Calculated properties

Formula  Case  Method  Remark  Ea(molecular desorption, 250 °C) in the Arrhenius rate law [eV]  log10 of the molecular desorption rate constant in s⁻¹ at 150 °C  log10 of the molecular desorption rate constant in s⁻¹ at 250 °C  log10 of the molecular desorption rate constant in s⁻¹ at 350 °C
amorphous Al2O3 with 7.2 OH per nm²  Mo(CO)6 adsorbed on a full inhibitor layer of 1,2,4-triazole (bound by triazole + OH* → C2H2N3* + H2O; 2.7 per nm²), 1.11 nm² cell  transition-state theory on optB88-vdW//r2SCAN+rVV10  not checked against measurements; one patch of a glass that a learned potential made; the slab has a lower form; with estimated vibrations  0.84  6.4  8.4  9.7